Calculated properties

When ZrTaV2Se6 (space group R-3) is calculated with r2SCAN+rVV10, the calculated Eg is 0.00 eV.
When SrZn2O(TeO3)2 (space group R32) is calculated with r2SCAN meta-GGA, the calculated Eg is 2.79 eV.
When Th3P2N2 (space group I213) is calculated with HSE06 hybrid DFT, the calculated Eg is 0.11 eV.
We ran HSE06 hybrid DFT on ZnSeBr4 (space group I-4) and found that its calculated Eg is 2.95 eV.
We ran DFT (PBEsol) on HoIr3 (space group Pm-3m) (remark: 4f levels left out) and found that its calculated Eg is 0.00 eV.
When CuGa3P2S2 (space group P-4m2) is calculated with HSE06 hybrid DFT, the calculated Eg is 1.92 eV.
We ran B3LYP on BST50 (space group P4/mmm) and found that its calculated Eg is 3.54 eV. In experiments on Ba0.5Sr0.5TiO3 (alloy, Pm-3m), the optical gap is 3.2 eV (film, spin-coated at 8000 rpm on Si, annealed at 850 C, Tauc plot from reflectance).
We ran HSE06 hybrid DFT on Li6BeV3O3H6F23 (space group R3) and found that its calculated Eg is 5.62 eV.